DFT results

## In3Ga2P4As [Imm2, no. 44], under biaxial strain of -1% in the (001) plane
GGA-PBEsol results
cell volume per atom: 23.5 Å^3/atom

## AgZrZn2 [Amm2, no. 38]
DFT-LDA results
cell volume per atom: 16.0 Å^3/atom

## CsMg4PAs2 [P4/mmm, no. 123], at a pressure of 3 GPa
HISS results
cell volume per atom: 24.1 Å^3/atom

## IrAl7 [Pmmm]
DFT-LDA results
cell volume per atom: 15.0 Å^3/atom